Li3Cu3PAs in P3m1, +1% uniaxial strain along [1-100]; PET-OMat-S (machine-learned potential); mean atomic volume 14 Å3/atom
Zn3SeTe2 in Imm2; Stillinger-Weber (force field) (remark: without LO-TO splitting); highest-frequency Γ mode without LO–TO splitting 311 1/cm
CoNiCuAl3 in Pm; DFT (PBE); total magnetic moment per atom 0.1 μ_B/atom
MnSb2Se2Te2, sheet; DFT-LDA (remark: doubtful: the gap is so narrow that the bands may be inverted); hole effective mass (harmonic mean over directions) 0.382 m₀
AgCu2Sb in F-43m, at 4 GPa; PET-MAD-S 1.6 (machine-learned potential); mean atomic volume 16 Å3/atom
Janus SnSSe in P3m1, +3.6% uniaxial strain along [11-20]; PBE+D3(BJ); mean atomic volume 24 Å3/atom
Al2SeS, freestanding sheet; PET-OMAD-S (machine-learned potential); average two-dimensional elastic modulus E_2D 72.51 N/m
CsCl-type InRh in Pm-3m; MACE-MPA-0 (machine-learned potential); incompressibility 142 GPa